DFT results

- WN2 (Fd-3m): r2SCAN electron effective mass m* 0.16 m0
- ordered Zr$_{0.5}$Ti$_{0.5}$O$_{2}$ (P$\bar{4}$m2): PBE average volume per atom 11 Å^3/atom
- In$_{3}$GaTe$_{3}$Se (Immm), +1.6% strain applied along the [100] axis: PBEsol (remark: doubtful) strain energy 2.005 meV/atom
- matlockite (PbFCl): AM05 lowest zone-center optical phonon frequency (negative if imaginary) 50.19 cm-1
- Hg$_{2}$Ge (Fm$\bar{3}$m): LDA average volume per atom 23 Å^3/atom
- CaCd$_{2}$ (P6$_{3}$/mmc): revPBE electronic density of states near the Fermi level (within about 0.4 eV) 0.514 states/eV per atom, Hill-averaged shear modulus G$_{H}$ 25.81 GPa, polycrystalline Young's modulus (Hill) 64.00 GPa, elastic constant C$_{11}$ 73.48 GPa, elastic constant C$_{12}$ 23.50 GPa, elastic constant C$_{13}$ 20.89 GPa
- Ge$_{2}$SiN$_{4}$ (Cc): r2SCAN calculated bandgap 3.0 eV
- AuHO$_{2}$, atomically thin sheet: LDA (remark: doubtful) electron affinity 4.9 eV